| Crystal | Space group | Method | HSE06 Fermi surface complexity factor for electrons | Minimum eigenvalue of the electron effective mass tensor at the HSE06 level [m₀] | m_e* (HSE06, heaviest direction) [m₀] | Minimum same-k energy spacing from the lowest conduction band to the next near the conduction band minimum in HSE06 [eV] | Assured electron complexity factor (HSE06) | Assured electron DOS mass m_de calculated with the HSE06 hybrid functional [m₀] |
|---|---|---|---|---|---|---|---|---|
| CuAl3Sb2Te2 | P-4m2 | DFT-HSE06 | 2.3 | 0.23 | 0.33 | 0.05 | 1.4 | 0.39 |
| IrSbTe | P213 | DFT-HSE06 | 0.9 | 0.75 | 0.75 | 0.31 | 0.9 | 0.71 |
| Zn2GeS4 | I-4 | DFT-HSE06 | 0.9 | 0.27 | 0.31 | 0.78 | 0.9 | 0.26 |
| Ag2BeSnS4 | I-42m | DFT-HSE06 | 1 | 0.21 | 0.39 | 1.63 | 1 | 0.24 |